DFT results

spinel-type AlFe2O4 was studied in AM05, where its density of states within about 0.4 eV of the Fermi level equals 0.456 states/eV per atom, its spin polarisation near the Fermi level equals -65.77 % and its largest spin moment on one atom equals 3.819 μB.
ordered Ga0.5Al0.5N [P3m1] (under biaxial strain of +1% in the (0001) plane) was studied in r2SCAN, where its volume equals 11 Å³ per atom.
Within r2SCAN, Ta3SbO10 [Pmm2] (remark: doubtful: it includes the strain energy of another functional's geometry) is found to have a formation energy of -2.6 eV per atom.
Within rVV10, ScB2N3 [Amm2] is found to have a volume of 10 Å³ per atom.